{"compound": "Co3NiCu2", "space_group": "Pm", "method": "r²SCAN", "V/N [Å^3/atom]": 11.0}
{"compound": "NiCu", "space_group": "Pnma", "method": "r²SCAN", "remark": "doubtful", "V/N [Å^3/atom]": 10.9}
{"compound": "(11-20) Zr6AlO surface", "space_group": "R-3", "system": "film thickness 12.5 Å", "method": "HISS", "remark": "doubtful: it includes the strain energy of another functional's geometry", "γ_surf [J/m²]": 2.19}
{"compound": "Cs2PbCl2At2", "space_group": "I4/mmm", "system": "V_Pb^{×} center, 35-atom supercell, elemental reference states", "method": "HSE06", "remark": "doubtful: it includes the strain energy of another functional's geometry", "E_form [eV]": 3.85}
{"compound": "Zr2AuZn", "space_group": "P4/mmm", "system": "neutral Au-on-Zn antisite, 32-atom cell", "method": "r2SCAN+SOC", "density of states N(E) averaged over approximately E_F ± 0.4 eV [states/eV per atom]": 0.939}
{"compound": "(010) MgPt2Si2 surface", "space_group": "C2/m", "system": "film thickness 3.4 Å", "method": "r²SCAN", "electron work function [eV]": 4.56}
{"compound": "Fe4RhPd4", "space_group": "I4/mmm", "method": "PBEsol", "remark": "without LO-TO splitting", "highest Γ-point phonon frequency [cm^-1]": 244}
{"compound": "Co3Si", "system": "(100)-cut slab, approximately 8 Å thick", "method": "PBEsol", "net magnetization [μ_B/atom]": 0.86}
{"compound": "HfTa3C4", "space_group": "Cmmm", "system": "V_Ta^{×} center (site 1 of 2), cell size N_atoms = 32", "method": "r²SCAN", "density of states N(E) averaged over approximately E_F ± 0.4 eV [states/eV per atom]": 0.218}
{"compound": "Zr3Rh2AuAl3", "space_group": "P-62m", "method": "PBEsol", "density of states N(E) averaged over approximately E_F ± 0.4 eV [states/eV per atom]": 0.429}
{"compound": "(101) Ru2CoAl3 surface", "space_group": "P4/mmm", "system": "film thickness 8.4 Å", "method": "r2SCAN+SOC", "net magnetization [μ_B/atom]": 0.23}
{"compound": "Nb3GaC2", "space_group": "P63/mmc", "system": "Si_Ga center, substitution level 1/8", "method": "PBEsol", "density of states N(E) averaged over approximately E_F ± 0.4 eV [states/eV per atom]": 0.315}